Ge, nickel on a lattice site (NiGe) by r²SCAN => distance between Ni and its nearest neighbor Ge in the 0 charge state 2.25 angstrom, displacement of Ni from the lattice site in charge state 0 0.16 angstrom, distance between Ni and its nearest neighbor Ge in the -1 charge state 2.24 angstrom, displacement of Ni from the lattice site in charge state -1 0.10 angstrom, distance between Ni and its nearest neighbor Ge in the -2 charge state 2.22 angstrom, displacement of Ni from the lattice site in charge state -2 0.04 angstrom